ordered Sn0.2Si0.1Ge0.7 (space group Cm, #8)
functional: LDA
remark: doubtful: it includes the strain energy of another functional's geometry
energy of formation: 0.1 eV/atom

Al1 As1 In2 Sb2 (space group P3m1, #156)
functional: PBEsol
energy of formation: -0.1 eV/atom

In2PSb (space group P3m1)
functional: r2SCAN
remark: doubtful: it includes the strain energy of another functional's geometry
energy of formation: -0.2 eV/atom

TaNbV2Se10 (space group Cm)
functional: MACE-MPA-0+D3(BJ) (machine-learned potential)
energy of formation: -0.4 eV/atom

Au1 Cu1 Sn2 (space group Pnnm, #58)
functional: LDA
remark: doubtful: it includes the strain energy of another functional's geometry
energy of formation: -0.1 eV/atom

TaSn3Se8 (space group C2/m)
functional: rev-vdW-DF2
energy of formation: -0.4 eV/atom

hafnium germanate (HfGeO4) (space group Cmmm, #65)
functional: vdW-DF2
remark: doubtful: it includes the strain energy of another functional's geometry
energy of formation: -2.6 eV/atom

ordered Al0.5In0.5B3N4 (space group Cm, #8)
functional: PET-OMat-S (machine-learned potential)
energy of formation: -0.7 eV/atom

TlPbI3 (space group Cmcm)
functional: revPBE
remark: doubtful: it includes the strain energy of another functional's geometry
energy of formation: -0.7 eV/atom

yttrium monochloride (YCl) (space group R-3m, #166), free-standing 2D crystal, thickness 1 layer
functional: r²SCAN+rVV10
energy of formation: -1.7 eV/atom

Hf2 O8 W1 Zr1 (space group P-4m2, #115)
functional: r²SCAN+D3(BJ)
energy of formation: -3.2 eV/atom

ordered In0.75Ga0.25P0.25Sb0.75 (space group Cm, #8)
functional: PBEsol
energy of formation: -0.1 eV/atom